Calculations on Pd₃Cu₃Au₂ (space group Cmmm) ((001) biaxial strain, ε∥ = +2%, ε⊥ = 0) with HSE06 hybrid DFT yield a N(E) within ~0.2 eV of EF of 0.239 states/eV per atom.
Calculations on TiBrI₂ (space group Ama2) (+3% strain applied along the [010] axis) with r²SCAN+D3(BJ) yield a magnetic moment of 0.2 μB per atom.
With GW (G0W0@r²SCAN), we obtain for ordered PbCd₂Se₁.₅Te₁.₅ (space group Cm) (pressure: 4.5 GPa) a computed E_gap of 1.2 eV.
With HSE06+D3, we obtain for C₁₃H₁₂N₂O₂ (space group P1̄) (+2.4% (001) biaxial strain) a strain perpendicular to the (001) plane of -2.228 %.
With r²SCAN-L, we obtain for TaNbPt (space group Fmmm) (at the lattice parameters of TaNbNi) a N(E) within ~0.2 eV of EF of 0.812 states/eV per atom.
With BEEF-vdW, we obtain for ordered Nb₀.₅Ta₀.₅CuAl₂ (space group C2) a formation energy of -0.1 eV/atom.
Calculations on hexagonal Laves phase Mn₂Co₃Ge (-0.5% (112̄0) biaxial strain) with HSE06 hybrid DFT yield a volume of 13 Å³/atom.
With PET-OMat-S (machine-learned potential), we obtain for NbRh₂Co (space group P4/mmm) a shear modulus (VRH average) of 133.9 GPa, a VRH-averaged elastic modulus E of 336.6 GPa, a c11 of 349.5 GPa, a c12 of 167.0 GPa, a c13 of 172.0 GPa and a c33 of 361.0 GPa.
With rVV10, we obtain for NbTe₃ (space group Cmcm) a volume of 28 Å³/atom.
Calculations on ordered Rb₀.₅K₂.₅As (space group P3m1) with r2SCAN meta-GGA (remark: without LO-TO splitting) yield a highest-frequency Γ mode without LO–TO splitting of 140 cm^-1.
With r2SCAN meta-GGA, we obtain for Cu3Ga (space group Fm-3m) (on the lattice of Co3Ga) a compression modulus of 202 GPa.
Calculations on C4H4Cl2 (space group P-1) (at 6 GPa) with r²SCAN+D3(BJ) yield a harmonic average of the effective mass of holes over crystal directions of 1.491 m₀.
With r2SCAN meta-GGA, we obtain for nickel(III) sulfide (Ni₂S₃) (space group R3̄) a volume of 15 Å³/atom.
With MACE-MPA-0 (machine-learned potential), we obtain for RhPd₄Zn₅ (space group P4/mmm) a formation energy of -0.5 eV/atom.
With HSE06 hybrid DFT, we obtain for NaLaZr₂O₆ (space group R3) an a of 5.736 Å, a unit-cell parameter c of 14.25 Å, a crystallographic density Dx of 5.403 g/cm³, an average nearest-neighbor distance of 2.132 Å, a minimum first-shell coordination distance d_min of Zr of 2.047 Å and a maximum distance from Zr to its first-shell neighbors of 2.149 Å.
Calculations on La₃CeCu₂O₈ (space group Amm2) (pressure: 6 GPa) with DFT (PBEsol) (remark: doubtful: the average over energy may be far from the value at the Fermi level itself, and can even change the other way) yield a N(E) within ~0.4 eV of EF of 0.747 states/eV per atom.
With HSE06 hybrid DFT, we obtain for Cu6Fe2SnS8 (space group P-4m2) (+3% biaxial strain in the (001) plane) (remark: not the ground state; doubtful: the run may have ended in a false, metastable or unconverged electronic or spin state) a highest spin moment of any atom of 3.518 Bohr magnetons.
With AM05, we obtain for Au₇Ge (space group Fm3̄m) (remark: doubtful) a N(E) within ~0.2 eV of EF of 0.314 states/eV per atom.
Calculations on RbLiZnS₂ (space group I4̄m2) with SCAN+rVV10 yield a formation energy of -1.4 eV/atom.
With r2SCAN meta-GGA, we obtain for PtNi₄In (space group P6̄m2) a N(E) within ~0.2 eV of EF of 1.121 states/eV per atom, a spin polarization near the Fermi level of -54.36 % and a highest spin moment of any atom of 0.564 Bohr magnetons.
Calculations on LiCrS₂ (space group P3̄m1) with WC (remark: not the ground state) yield a magnetic moment of 0.8 μB per atom.
With r2SCAN meta-GGA, we obtain for ordered MnIr₂Ga₀.₅Al₀.₅ (space group P4/mmm) a volume of 14 Å³/atom.
With DFT (PBEsol), we obtain for SrPtNi₄ (space group P6̄m2) a N(E) within ~0.2 eV of EF of 1.300 states/eV per atom, a spin polarization near the Fermi level of -30.86 % and a highest spin moment of any atom of 0.369 Bohr magnetons.
With DFT (PBEsol), we obtain for ZrMoSi₄C₆ (space group Pmm2) a formation energy of 0.0 eV/atom.
Calculations on Nb4Co5Ni3 (space group Pm) with SevenNet-0 (machine-learned potential) yield a volume of 13 Å³/atom.
Calculations on TiVGe₂ (space group Pmm2) (-1.5% (100) biaxial strain) with PET-OMAD-S (machine-learned potential) yield a volume of 15 Å³/atom.
With PET-OMAD-S (machine-learned potential), we obtain for Zr₂Hf₄TaMoGe₄ (space group I4mm) a shear modulus (VRH average) of 25.10 GPa, a VRH-averaged elastic modulus E of 70.80 GPa, a c11 of 236.4 GPa, a c12 of 38.83 GPa, a c13 of 94.81 GPa and a c33 of 273.3 GPa.
Calculations on ordered MgS₀.₄Se₀.₂Te₀.₄ (space group Cm) with DFT (PBEsol) yield a formation energy of -1.1 eV/atom.
Calculations on MnPbSb₂O₈ (space group Cmmm) with HSE06 hybrid DFT yield a N(E) within ~0.4 eV of EF of 0.055 states/eV per atom, a spin polarization near the Fermi level of -36.18 % and a highest spin moment of any atom of 3.465 Bohr magnetons.
With DFT-LDA, we obtain for YbCo₂Ga₂ (space group I4/mmm) a N(E) within ~0.2 eV of EF of 0.508 states/eV per atom.
With DFT (PBEsol), we obtain for Mn₃Co₄Al (space group Cmmm) (+1.5% (001) biaxial strain) a volume of 11 Å³/atom.
With MACE-MPA-0 (machine-learned potential), we obtain for VRhCoIr (space group Pmmm) a formation energy of -0.3 eV/atom.